DFT (LDA) run on Sc,Mo co-doped antipolar orthorhombic Pbca ZrO2 with 12.5% Sc and 6.25% Mo on the cation sites, fully relaxed, single Zr26Sc4Mo2O64 SQS (remark: not checked against measurements) finished: calculated band gap (counting any defect levels) = 1.78 eV
DFT-HSE06 run on titanium-doped Hf0.25Zr0.75O2, monoclinic P21/c polymorph, 3.12% cation-site doping, fully relaxed, single Zr24Hf7TiO64 SQS (remark: not checked against measurements) finished: calculated band gap (counting any defect levels) = 4.73 eV
HSE06 on r2SCAN+rVV10 geometries run on perovskite BaZrO3:Sn (4 Sn_Zr per 8 f.u.), one SQS realization, zero-stress geometry, s.g. P42/mmc (remark: not checked against measurements) finished: calculated band gap = 4.65 eV
HSE06 on r2SCAN+rVV10 geometries run on Sr/Zr co-substituted wurtzite AlN with cation-site fractions of 8.33% Sr and 8.33% Zr, unstressed, one Al40Sr4Zr4N48 SQS, +P to −P along the lowest unconstrained path located, 48 f.u. switched finished: calculated band gap (at the transition state) = 3.15 eV
HSE06 on r2SCAN+rVV10 geometries run on tetragonal P42/nmc Hf0.5Zr0.5O2 with Sr substituting 6.25% of the cation sites and charge-compensating vacancies on 3.12% of the O sites, film constrained in plane to the (001) net of the polar phase, biaxially strained by +2%, own lowest-energy orientation, alloy modeled by one Hf15Zr15Sr2O62 SQS (remark: not checked against measurements; the tetragonal cell is distorted, and is tetragonal only on average) finished: calculated band gap (counting any defect levels) = 5.59 eV
DFT-r2SCAN run on B3 (zinc blende) Al0.67Sc0.33N substitutionally doped with 2.08 cation% Hf and 2.08 anion% C, fully relaxed, single Al31Sc16HfCN47 SQS (remark: the same calculation in HSE06 missed its lab check) finished: calculated band gap (counting any defect levels) = 2.49 eV
HSE06 on r2SCAN+rVV10 geometries run on Sc/H co-substituted polar orthorhombic ZrO2, Sc at 3.12% of the cation sublattice and H at 1.56% of the anion sublattice, unstressed, one Zr31ScO63H SQS, +P to −P along the lowest unconstrained path located, 32 f.u. switched finished: calculated band gap (at the transition state) = 5.57 eV
HSE06 on r2SCAN+rVV10 geometries run on Mg/Ge co-substituted wurtzite AlN with cation-site fractions of 12.5% Mg and 12.5% Ge, stress-free, one Al36Mg6Ge6N48 SQS, homogeneous ferroelectric reversal along the path through the layered-hexagonal nonpolar reference finished: calculated band gap (at the transition state) = 3.44 eV
HSE06 on r2SCAN+rVV10 geometries run on antipolar o-HfO2 (Pbca) with 6.25% Gd cation substitution compensated by 1.56% vacancies on the O sublattice, film constrained in plane to the (001) net of the polar phase, biaxially strained by -3%, own lowest-energy orientation, alloy modeled by one Hf30Gd2O63 SQS (remark: not checked against measurements; 4f levels left out) finished: calculated band gap (counting any defect levels) = 5.51 eV
DFT (LDA) run on perovskite KNbO3, (111) film at -2% biaxial strain, space group R3m (remark: not checked against measurements) finished: calculated band gap = 1.82 eV
HSE06 on r2SCAN+rVV10 geometries run on cation-codoped polar orthorhombic ZrO2 containing Zn (6.25% of cation sites) and W (6.25% of cation sites), unstressed, one Zr28Zn2W2O64 SQS, +P to −P along the lowest unconstrained path located, 32 f.u. switched finished: calculated band gap (at the transition state) = 4.21 eV
DD-PBE0 on r2SCAN+rVV10 geometries run on rutile cell of 16 TiO2 formula units in which 1 Dy and 1 Ta occupy Ti sites, most stable configuration found, cell and ions fully relaxed, Cm symmetry (remark: not checked against measurements; the rutile cell can't hold a distortion that may lower it; 4f levels left out) finished: calculated band gap = 3.07 eV
HSE06 on r2SCAN+rVV10 geometries run on monoclinic (P21/c) HfO2 with Sr on 6.25% of the cation sites and compensating vacancies on 3.12% of the O sites, with the dopants filling adjacent cation planes in turn, normal to the polar phase's c axis, stress-free, Hf30Sr2O62 cell (remark: not checked against measurements) finished: calculated band gap (counting any defect levels) = 5.54 eV
HSE06 on r2SCAN+rVV10 geometries run on tetragonal (P42/nmc) HfO2 with Y on 6.25% of the cation sites and compensating vacancies on 1.56% of the O sites, clamped to the polar phase's (111) plane at +2% biaxial strain, in its own lowest orientation, one quasi-random Hf30Y2O63 cell (remark: not checked against measurements; the tetragonal cell is distorted, and is tetragonal only on average) finished: calculated band gap (counting any defect levels) = 5.96 eV
HSE06 on r2SCAN+rVV10 geometries run on bilayer of GaSe-type GaInSe2 (Se-Ga-In-Se from the bottom) on GaSe-type GaInSe2 (Se-In-Ga-Se from the bottom) in AbbA BaaB stacking, anion positions in capital letters, lowest atomic plane first (remark: not checked against measurements) finished: calculated band gap = 1.93 eV
HSE06 on r2SCAN+rVV10 geometries run on HfO2:Li (Pca2₁, 6.25% cation-site substitution, 4.69% of O sites vacant for charge balance), zero external stress, single Hf30Li2O61 SQS cell, concerted ferroelectric switching by O migration across the cation layers via Pbcm finished: calculated band gap (at the transition state) = 4.98 eV
rev-vdW-DF2 run on a bilayer of SnSSe (Se-Sn-S from the bottom) on SnSe2 in AbC AcB stacking, sites lettered from the bottom, anions in capitals, strained to a common lattice (remark: not checked against measurements) finished: calculated band gap = 0.60 eV
HSE06 on r2SCAN+rVV10 geometries run on Be/Ti co-substituted wurtzite GaN with cation-site fractions of 16.7% Be and 16.7% Ti, unstressed, one Ga32Be8Ti8N48 SQS, +P to −P along the lowest unconstrained path located, 48 f.u. switched finished: calculated band gap (at the transition state) = 2.66 eV
DFT (LDA) run on antipolar o-Hf0.5Zr0.5O2 (Pbca) with 6.25% Er cation substitution compensated by 1.56% vacancies on the O sublattice, film constrained in plane to the (001) net of the polar phase, biaxially strained by +2%, own lowest-energy orientation, alloy modeled by one Hf15Zr15Er2O63 SQS (remark: not checked against measurements; 4f levels left out) finished: calculated band gap (counting any defect levels) = 3.48 eV
HSE06 on r2SCAN+rVV10 geometries run on dysprosium- and fluorine-doped TiO2 anatase (1 Dy in place of titanium and 1 F in place of oxygen in 16 formula units), most stable configuration found, stress-free, Pm symmetry (remark: not checked against measurements; functionals give different space groups; 4f levels left out) finished: calculated band gap = 3.71 eV
DFT (LDA) run on Li/Ta co-doped zinc-blende GaN (4.17% Li and 4.17% Ta, as fractions of cation sites), fully relaxed, single Ga44Li2Ta2N48 SQS (remark: the same calculation in HSE06 missed its lab check) finished: calculated band gap (counting any defect levels) = 0.66 eV
HSE06 on r2SCAN+rVV10 geometries run on polar orthorhombic (Pca21) Hf0.75Zr0.25O2 with La on 12.5% of the cation sites and compensating vacancies on 3.12% of the O sites, stress-free, one quasi-random Hf21Zr7La4O62 cell, lowest unconstrained path found for polarization reversal in 32 formula units finished: calculated band gap (at the transition state) = 5.24 eV
HSE06 on r2SCAN+rVV10 geometries run on ZrO2:Ca (Pca2₁, 6.25% cation-site substitution, 3.12% of O sites vacant for charge balance), film constrained in plane to the (001) net of the polar phase, biaxially strained by -2%, own lowest-energy orientation, alloy modeled by one Zr30Ca2O62 SQS (remark: not checked against measurements) finished: calculated band gap (counting any defect levels) = 5.34 eV
HSE06 on r2SCAN+rVV10 geometries run on cation-codoped polar orthorhombic Hf0.5Zr0.5O2 containing Al (6.25% of cation sites) and Ta (6.25% of cation sites), -2% biaxially strained (001) film, disorder represented by a single Hf14Zr14Al2Ta2O64 SQS, concerted polarization flip along the tetragonal pathway (remark: the tetragonal structure is distorted) finished: calculated band gap (at the transition state) = 5.34 eV